Computed values

Within r2SCAN meta-GGA, diffusion of the pair of substitutional Ti and a vacancy on Si sites along the (211) twin boundary in C11b MoSi2 (remark: not checked against measurements) is found to have a segregation energy from the same defect in bulk MoSi2 (negative if bound) of -2.14 eV.

An In atom (bonded to 6 O; to 5 O without the defect; 2.86 Å from the defect) at an O vacancy holding two H (charge +2; as one H on metal and a hydroxyl; the missing O was bonded to 1 In and 2 Ga; nearest metals Ga at 1.8 Å, Ga at 1.9 Å, In at 2.3 Å, Ga at 3.1 Å and Ga at 3.3 Å) in a-In-Ga-O (cation ratio In:Ga = 1:5) was studied in LAK on r²SCAN geometries (remark: such values missed their lab check, which had only other elements; a learned potential made the glass), where its quadrupole coupling C_Q of ¹¹⁵In equals -184 MHz.

the aqueous oxidation of the Si-H bond of SiH(OH)2-H by HO2⁻ (3 further explicit waters, etchant at 1 mol/L, multistep oxidation) was studied in ωB97M-V/SMD//B3LYP-D4 (remark: this method missed its lab check; the change with temperature is unreliable; probably too high, as this functional overestimates saddles with a long O-O bond), where its Gibbs energy barrier at 80 °C (largest rise from the reactants or any minimum reached first) equals 66.1 kJ/mol and its log10 of the Eyring rate per bond in s⁻¹ (80 °C, 1 mol/L of etchant) equals 3.1.

Within HISS, Si DB with Si_2O backbonding near the HfO₂/Si(001) interface (0.4 Å into the Si from interface 1, the upper (001) face of Si against HfO2, total charge 0, reaction: Si-F + H2O → Si-OH + HF) (remark: one path at one site in one model; an end point may not be fully relaxed; not checked against measurements) is found to have a reaction energy (final less initial state) of 0.78 eV.